C11H16ClN5O2 (Cc, no. 9)
functional: r2SCAN+rVV10
electron band mass: 15.00 m_e

FrPbBiCl6 (P312, no. 149)
functional: r2SCAN+rVV10
electron band mass: 0.86 m_e

K2MoBr4F2 (Fmmm, no. 69)
functional: r2SCAN+U+rVV10
electron band mass: 5.00 m_e

C19H17N (P21, no. 4)
functional: r2SCAN+rVV10
electron band mass: 4.80 m_e

MnGa2I2Br6 (C2/m, no. 12)
functional: r2SCAN+U+rVV10
electron band mass: 0.67 m_e

Na3Ag3ZnF8 (R-3m)
functional: r²SCAN
electron band mass: 0.60 m_e

KNa2AgO2 (Pnnm, no. 58)
functional: r²SCAN
electron band mass: 1.00 m_e

Ag(HF2)F2 (Cmcm, no. 63)
functional: r2SCAN+rVV10
electron band mass: 2.80 m_e